formula, symmetry, system, theory, remark, result
K4SiO4 (potassium orthosilicate), "P21/c, monoclinic", -, r2SCAN+rVV10, -, shear modulus 11 GPa; Young's modulus 30 GPa
MgGeAs2, I-42d, -, a search for surface states (r2SCAN), may differ on a face or cut of like energy, calculated reach of empty surface states into the gap 0.34 eV; calculated reach of filled surface states into the gap 0.00 eV; calculated part of the gap that surface states fill 0.34 eV
Li4Sn3Se8, "C2/m, monoclinic", -, r²SCAN, -, formation energy -0.80 eV per atom
SrTi7Ta8C16, P-1, -, r²SCAN, -, volume 11.1 Å³ per atom
Co2Al2Si(01-11) slab, "P-3m1, trigonal", non-spin-polarized, r²SCAN, -, work function 4.58 eV
TlNi3S3, P63/m, -, HSE06 with spin-orbit coupling, -, calculated band gap 0.00 eV
Sc2CuSb4, "P-4m2, tetragonal", -, r²SCAN, -, shear modulus 32 GPa; Young's modulus 83 GPa
Cu2InAlSeS3, "P1, triclinic", -, r²SCAN, -, density 4.49 g/cm³; energy above competing phases 25 meV/atom; cohesive energy 3.91 eV/atom